Calculated properties

Within RPBE//r2SCAN+rVV10, the reaction H(g) → H(surface) on initially bare CoSi2(111), ending in a Si-Co-Si trilayer, after adsorbing 24.6 H per nm² (1.10 nm² supercell) (remark: not checked against measurements; a rebuilt layer, which a real surface needn't reach) is found to have a coverage-averaged reaction energy, 0 → this coverage of -2.21 eV.
The reaction O(surface) + F2(g) → 2 F(surface) + 1/2 O2(g) on α-quartz SiO2(0001) after exchange of 2.8 O/nm² for F at a F:O ratio of 2:1, starting from the bare siloxane termination (1.44 nm² supercell) was studied in HSE06//r2SCAN+rVV10 (remark: not checked against measurements; a rebuilt layer, which a real surface needn't reach), where its coverage-averaged reaction energy, 0 → this coverage equals -4.44 eV.
Within ωB97X-D3(BJ), the transition state for the gas-phase protolysis reaction SiH2I2 + HCl → SiH2ClI + HI (singlet pathway) is found to have an unsigned imaginary frequency ν_i of 229 cm⁻¹ and an overall charge on the first reactant's atoms by Hirshfeld (stockholder) partitioning of -0.22 e.
Within B3LYP-D4/C-PCM with no outer waters, [Co(S2O3)(H2O)5](aq) (octahedral, quartet, ligand bound by 1 S; ligand, in any protonation state: thiosulfate) is found to have a highest harmonic frequency of 3828 cm⁻¹.
distorted 1T-NbTe2 (relaxed using the r2SCAN functional, b the shortest axis and a the longest) was studied in r2SCAN+SOC + Boltzmann transport with a constant mean free path (remark: the same calculation in r2SCAN missed its lab check; without dispersion, so weakly bound layers or chains may lie too far apart; so anisotropic that a polycrystal's value can lie far from the mean), where its direction-averaged ordinary low-field Hall coefficient R_H at 295 K (negative for electrons) equals 5.26 ×10⁻¹⁰ m³/C.
the gas-phase reaction MgCp(NH2) → MgCp + NH2 was studied in PBE0-D3(BJ) (remark: not checked against measurements), where its enthalpy of bond dissociation at 298 K equals 330.5 kJ mol⁻¹ and its ΔS of reaction at T = 298 K and p = 1 bar equals 118 J/(mol K).
Within rev-vdW-DF2, H2O adsorbed on Si-terminated NbSi2(10-12) (remark: this method missed its lab check on binding energies) is found to have a harmonic Gibbs free energy of adsorption at 10 Pa and 200 °C of 0.59 eV, a harmonic Gibbs free energy of adsorption at 10 Pa and 300 °C of 0.80 eV and a harmonic Gibbs free energy of adsorption at 10 Pa and 400 °C of 1.00 eV.
Within r2SCAN on r2SCAN+rVV10 geometries, the reaction Si-O + HF → Si-F + H-O of one molecule with one Si-O bond in amorphous SiOₓ with x = 1.75 (modelled as Si40O70) (at one 1.62 Å bond picked as typical, with the attacked Si bonded to 4 O, and the leaving O to 2 Si at an angle of 135° to the bond) (remark: not checked against measurements; the glass is a bond-switching model) is found to have an energy of the molecular precursor state relative to the gas-phase molecule plus the empty glass of -0.35 eV.